Calculated properties

When an O atom (bonded to 3 In; 3.79 Å from the defect) at an O vacancy (charge +2; the missing O was bonded to 4 In; nearest metals In at 1.8 Å, In at 2.2 Å, In at 2.2 Å, In at 2.8 Å and In at 3.6 Å) in amorphous In-Ga-Zn-O (In:Ga:Zn = 5:1:6) is calculated with LAK on r2SCAN geometries (remark: such values missed their lab check; a learned potential made the glass; includes a lasting rearrangement of the glass), the NQCC C_Q for ¹⁷O is 3.78 MHz. When the gas-phase silylation MoO2Br2 + SiH2Cl2 → MoO2(SiHCl2)Br + HBr is calculated with ωB97X-D3(BJ) (remark: a species has a lower, rearranged form), the ΔS of reaction at 1 bar and 298 K is -9.0 J/(mol K) and the ΔZPE_rxn is -7.3 kJ/mol. We ran DFT-r2SCAN on N on O's site in amorphous In-Ga-Zn oxide (In:Ga:Zn = 3:2:1) (at an O site originally bonded to Ga at 1.88 Å, Zn at 1.98 Å, In at 2.36 Å, In at 2.58 Å) (remark: a learned potential made the glass; not checked against measurements, and a related check on crystals missed; one site in one model) and found that its (+1/−1) transition level above the valence band is 0.52 eV. When the breaking of the W-O bond in a cluster model of WO₃, WO₂(OH)-OWO₂OH, by HF with H₃O⁺ participation in the aqueous phase (etchant conc. 1 M, its parts pre-associated, 3 added explicit waters, alternate to the lowest path located, metal takes up the entering group first) is calculated with PBE0-D3(BJ)/SMD//B3LYP-D4 (remark: this method missed its lab check; the metal has fewer neighbors than in many solids, so may react far more easily than its film; the metal may hold too few waters; ωB97M-V's barriers on metals are below measured ones; forms with a further bridge, which can be much lower, were left out), the Gibbs free energy of activation ΔG‡ at 25 °C for the greatest climb from the reactants or any previously reached minimum is 46.9 kJ/mol. When Sc₃As₂ (space group Pnma) (DFT-r2SCAN optimised structure, b0 < a0 < c0) is calculated with r2SCAN + spin-orbit coupling + Boltzmann transport with a constant mean free path (remark: the same calculation in r2SCAN missed its lab check; the mean Hall coefficient's sign depends on the scattering that is assumed; so anisotropic that a polycrystal's value can lie far from the mean), the ordinary Hall effect (OHE) coefficient in a weak a-axis magnetic field at 295 K (negative for electrons) is -2.96 ×10⁻¹⁰ m³/C, the ordinary Hall effect (OHE) coefficient in a weak b-axis magnetic field at 295 K (negative for electrons) is 5.85 ×10⁻¹⁰ m³/C, the normal Hall coefficient at 295 K in a weak magnetic field parallel to c (negative for n-type conduction) is -4.13 ×10⁻¹⁰ m³/C and the orientationally averaged weak-field ordinary Hall coefficient at 295 K is -0.413 ×10⁻¹⁰ m³/C. We ran r2SCAN+rVV10//rev-vdW-DF2 on an adlayer of NH2 on Ir(211) (1.09 nm² cell) and found that its average formation energy per adsorbate at a coverage of 0.9 nm⁻², relative to gas-phase NH₃ and H₂ is -1.43 eV, its average formation energy per adsorbate at a coverage of 3.7 nm⁻², relative to gas-phase NH₃ and H₂ is -1.17 eV, its average formation energy per adsorbate at a coverage of 5.5 nm⁻², relative to gas-phase NH₃ and H₂ is -0.98 eV, its average formation energy per adsorbate at a coverage of 7.3 nm⁻², relative to gas-phase NH₃ and H₂ is -0.75 eV, its average formation energy per adsorbate at a coverage of 9.1 nm⁻², relative to gas-phase NH₃ and H₂ is -0.57 eV and its average formation energy per adsorbate at a coverage of 11.0 nm⁻², relative to gas-phase NH₃ and H₂ is -0.47 eV. We ran DFT-HSE06 on an aluminum–fluorine defect pair (Al_Ga–Fᵢ) in ZnGaInO₄ (space group P2/m) (Ga and Zn ordered in rows, charge 0, spin 1/2, about C1 symmetry, nucleus: Al with 1 F at 1.78 Å and 5 O at 1.83 to 2.07 Å, part of the defect, 2.07 Å from the atom with the most spin) (remark: the isotropic part lacks core polarization) and found that its aluminum-27 A-tensor principal value closest to zero is -7.71 MHz, its aluminum-27 A-tensor principal value ranked second by magnitude is -11.3 MHz and its largest-magnitude principal value of the ²⁷Al hyperfine tensor is -11.5 MHz. When the reaction Si(nPr)Cl3 → SiC3H7* + Cl* + Cl* + Cl* (in which further bonds part too; Si(nPr)Cl3 = trichloro(propyl)silane) on Mo (110), bare (lateral cell area 1.12 nm², under 10 Pa of gas) is calculated with transition-state theory on rev-vdW-DF2//r2SCAN+rVV10 (remark: this method missed its lab check on sticking probabilities; an upper limit; no saddle was found; other bonds change too), the log10(r_net / s⁻¹) per site at 150 °C, competing reactions neglected is 4.3, the log10(r_net / s⁻¹) per site at 250 °C, competing reactions neglected is 4.2, the log10(r_net / s⁻¹) per site at 350 °C, competing reactions neglected is 4.2 and the log10(r_net / s⁻¹) per site at 450 °C, competing reactions neglected is 4.2.